Simulation summary

- gaseous WO, name: tungsten monoxide: binary-encounter-Bethe (BEB) theory on G0W0 levels//ωB97X-D3(BJ) (remark: not checked against measurements; a ground state's spin is unsure) electron-impact ionization rate coefficient (Maxwellian electrons, kT = 2 eV) 8e-16 m³/s, electron-impact ionization rate coefficient (Maxwellian electrons, kT = 3 eV) 4.3e-15 m³/s, electron-impact ionization rate coefficient (Maxwellian electrons, kT = 5 eV) 1.9e-14 m³/s, electron-impact ionization rate coefficient (Maxwellian electrons, kT = 10 eV) 7.3e-14 m³/s
- gaseous In(allyl)Me, name: (allyl)(methyl)indium: binary-encounter-Bethe (BEB) theory on G0W0 levels//ωB97X-D3(BJ) (remark: not checked against measurements) electron-impact ionization rate coefficient (Maxwellian electrons, kT = 2 eV) 1.1e-15 m³/s, electron-impact ionization rate coefficient (Maxwellian electrons, kT = 3 eV) 6.1e-15 m³/s, electron-impact ionization rate coefficient (Maxwellian electrons, kT = 5 eV) 3e-14 m³/s, electron-impact ionization rate coefficient (Maxwellian electrons, kT = 10 eV) 1.3e-13 m³/s
- gaseous BH(NMe2)2, name: bis(dimethylamino)borane: binary-encounter-Bethe (BEB) theory on G0W0 levels//ωB97X-D3(BJ) (remark: not checked against measurements) electron-impact ionization rate coefficient (Maxwellian electrons, kT = 2 eV) 5.7e-16 m³/s, electron-impact ionization rate coefficient (Maxwellian electrons, kT = 3 eV) 4.1e-15 m³/s, electron-impact ionization rate coefficient (Maxwellian electrons, kT = 5 eV) 2.5e-14 m³/s, electron-impact ionization rate coefficient (Maxwellian electrons, kT = 10 eV) 1.3e-13 m³/s
- gaseous SnF2(NH2), name: amidodifluorotin: binary-encounter-Bethe (BEB) theory on G0W0 levels//ωB97X-D3(BJ) (remark: not checked against measurements) electron-impact ionization rate coefficient (Maxwellian electrons, kT = 2 eV) 1.3e-16 m³/s, electron-impact ionization rate coefficient (Maxwellian electrons, kT = 3 eV) 1.2e-15 m³/s, electron-impact ionization rate coefficient (Maxwellian electrons, kT = 5 eV) 8.7e-15 m³/s, electron-impact ionization rate coefficient (Maxwellian electrons, kT = 10 eV) 5e-14 m³/s
- gaseous SiF3O, name: trifluorosiloxy radical: binary-encounter-Bethe (BEB) theory on G0W0 levels//ωB97X-D3(BJ) (remark: not checked against measurements) electron-impact ionization rate coefficient (Maxwellian electrons, kT = 2 eV) 1.2e-17 m³/s, electron-impact ionization rate coefficient (Maxwellian electrons, kT = 3 eV) 2.3e-16 m³/s, electron-impact ionization rate coefficient (Maxwellian electrons, kT = 5 eV) 3e-15 m³/s, electron-impact ionization rate coefficient (Maxwellian electrons, kT = 10 eV) 2.6e-14 m³/s
- gaseous CoCp(C4H6), name: (butadiene)(cyclopentadienyl)cobalt: binary-encounter-Bethe (BEB) theory on G0W0 levels//ωB97X-D3(BJ) (remark: not checked against measurements) electron-impact ionization rate coefficient (Maxwellian electrons, kT = 2 eV) 1.2e-15 m³/s, electron-impact ionization rate coefficient (Maxwellian electrons, kT = 3 eV) 7.5e-15 m³/s, electron-impact ionization rate coefficient (Maxwellian electrons, kT = 5 eV) 4e-14 m³/s, electron-impact ionization rate coefficient (Maxwellian electrons, kT = 10 eV) 1.9e-13 m³/s
- gaseous BH3(SMe2), name: (dimethyl sulfide)trihydridoboron: binary-encounter-Bethe (BEB) theory on G0W0 levels//ωB97X-D3(BJ) (remark: not checked against measurements) electron-impact ionization rate coefficient (Maxwellian electrons, kT = 2 eV) 3e-16 m³/s, electron-impact ionization rate coefficient (Maxwellian electrons, kT = 3 eV) 2.7e-15 m³/s, electron-impact ionization rate coefficient (Maxwellian electrons, kT = 5 eV) 1.8e-14 m³/s, electron-impact ionization rate coefficient (Maxwellian electrons, kT = 10 eV) 9.6e-14 m³/s
- gaseous InMe2(SiCl3), name: dimethyl(trichlorosilyl)indium: binary-encounter-Bethe (BEB) theory on G0W0 levels//ωB97X-D3(BJ) (remark: not checked against measurements) electron-impact ionization rate coefficient (Maxwellian electrons, kT = 2 eV) 6.1e-16 m³/s, electron-impact ionization rate coefficient (Maxwellian electrons, kT = 3 eV) 5.1e-15 m³/s, electron-impact ionization rate coefficient (Maxwellian electrons, kT = 5 eV) 3.4e-14 m³/s, electron-impact ionization rate coefficient (Maxwellian electrons, kT = 10 eV) 1.7e-13 m³/s
- gaseous V(NMe2)2, name: bis(dimethylamido)vanadium: binary-encounter-Bethe (BEB) theory on G0W0 levels//ωB97X-D3(BJ) (remark: not checked against measurements) electron-impact ionization rate coefficient (Maxwellian electrons, kT = 2 eV) 1.5e-15 m³/s, electron-impact ionization rate coefficient (Maxwellian electrons, kT = 3 eV) 8e-15 m³/s, electron-impact ionization rate coefficient (Maxwellian electrons, kT = 5 eV) 3.9e-14 m³/s, electron-impact ionization rate coefficient (Maxwellian electrons, kT = 10 eV) 1.7e-13 m³/s
- gaseous CCl3Br, name: bromotrichloromethane: binary-encounter-Bethe (BEB) theory on G0W0 levels//ωB97X-D3(BJ) (remark: not checked against measurements) electron-impact ionization rate coefficient (Maxwellian electrons, kT = 2 eV) 3.1e-16 m³/s, electron-impact ionization rate coefficient (Maxwellian electrons, kT = 3 eV) 3e-15 m³/s, electron-impact ionization rate coefficient (Maxwellian electrons, kT = 5 eV) 2.1e-14 m³/s, electron-impact ionization rate coefficient (Maxwellian electrons, kT = 10 eV) 1.1e-13 m³/s
- gaseous Rh(Me-amd)(C2H4), name: (N,N'-dimethylacetamidinato)(ethylene)rhodium: binary-encounter-Bethe (BEB) theory on G0W0 levels//ωB97X-D3(BJ) (remark: not checked against measurements) electron-impact ionization rate coefficient (Maxwellian electrons, kT = 2 eV) 2.3e-15 m³/s, electron-impact ionization rate coefficient (Maxwellian electrons, kT = 3 eV) 1.2e-14 m³/s, electron-impact ionization rate coefficient (Maxwellian electrons, kT = 5 eV) 5.7e-14 m³/s, electron-impact ionization rate coefficient (Maxwellian electrons, kT = 10 eV) 2.4e-13 m³/s
- gaseous AsMe2(OtBu), name: (tert-butoxy)dimethylarsine: binary-encounter-Bethe (BEB) theory on Hartree-Fock orbitals with an ωB97M-V threshold (remark: not checked against measurements) electron-impact ionization rate coefficient (Maxwellian electrons, kT = 2 eV) 5.3e-16 m³/s, electron-impact ionization rate coefficient (Maxwellian electrons, kT = 3 eV) 4e-15 m³/s, electron-impact ionization rate coefficient (Maxwellian electrons, kT = 5 eV) 2.6e-14 m³/s, electron-impact ionization rate coefficient (Maxwellian electrons, kT = 10 eV) 1.4e-13 m³/s